compound  system  method  remark  harmonic vibrational wavenumber ν̃ [cm^-1]
hydroxylated α-cristobalite SiO₂(101) (single silanols, 4.9 OH/nm²)  band of the C-C stretch of CH3 bonded to C (the lower in wavenumber of 2 such; one mode per cell) at the reacting site after the step O-HfCl3* + iPrOH → O-HfCl2(OiPr)* + HCl (earlier: HfCl4 binds at O-H and loses Cl as HCl), 1.6 nm² cell  DFT-PBEsol  such values missed their lab check in r2SCAN+rVV10; another conformer than in r2SCAN+rVV10; the product may have lower forms  859